Within r2SCAN with HSE06 band edges, the ErZn$_{12}$–4H-SiC(0001) interface (remark: this method failed its lab check; 4f levels left out) is found to have an n-type SBH of 1.43 eV and a p-type SBH of 1.71 eV.
BaGe on 3C-SiC(110) was studied in r²SCAN, where its interfacial energy equals 1.66 J m⁻².
Within r2SCAN+rVV10, cubic LaPd$_3$(110) on tetragonal SrGa$_4$(112) is found to have a work of separation per unit area of 2.61 J m⁻², a closest atomic contact across the interface of 2.39 Å and a ΔΦ (LaPd$_3$ relative to SrGa$_4$) of 0.30 eV.
Within r2SCAN+rVV10, Na(110) on HfO2(−111) (baddeleyite structure) is found to have an interlayer distance at the interface of 1.69 Å.
Within r²SCAN, crystalline NbTaC2 on amorphous Al2O3 with 2 O/nm² between them (remark: a learned potential made the glass) is found to have a work function of the separated electrode of 5.427 eV and a work of separation W$_{sep}$ without relaxation of 2.711 J m⁻².
Within r2SCAN+rVV10, CaO(001) (rock salt structure) covered by Ca(111) (remark: this method failed a lab check: a work of adhesion's change between two substrates) is found to have an interface separation energy of 0.57 J m⁻², a metal–substrate work of adhesion W$_a$ (not exceeding 2σ_metal) of 0.57 J m⁻² and an equilibrium wetting angle θ$_{eq}$ of 89 °.
F-43m ZnSe(110) on I-42d CuGaSe2(110) was studied in r2SCAN+rVV10 with HSE06 band edges (remark: this method missed its lab check), where its conduction band offset E$_c$(ZnSe) − E$_c$(CuGaSe$_2$) equals 0.27 eV.
Within r2SCAN+rVV10, tetragonal WB(001) on rhombohedral Ba$_3$Nb$_2$O$_8$(0001) is found to have a closest atomic contact across the interface of 3.27 Å and a dipole potential step across the interface of 1.09 eV.
F in an interstitial site at the interface between NiSi$_{0.5}$Ge$_{0.5}$(10$\bar{1}$) and the Si$_{0.5}$Ge$_{0.5}$(111) substrate (areal density 1.88 × 10¹⁴ cm⁻²) was studied in HSE (remark: another sort of site lies lower; a lone dopant may differ; an idealized interface; the same calculation in r2SCAN failed its lab check), where its Schottky barrier height for electrons, φ$_{Bn}$ equals 0.78 eV and its SBH for holes equals 0.14 eV.
Within r²SCAN, the VB–GaN(0001) interface is found to have an interfacial energy of 1.95 J m⁻².
Within r²SCAN, a crystalline TaAlC$_2$ gate on amorphous ZrO$_2$, with 2 interfacial O atoms per nm² (remark: a learned potential made the glass) is found to have a work function of the separated electrode of 4.913 eV and a work of separation W$_{sep}$ without relaxation of 3.621 J m⁻².
epitaxial SrF2 on Si(111) was studied in r2SCAN+rVV10 (remark: not checked against measurements), where its cross-plane DC dielectric constant of the film equals 6.89.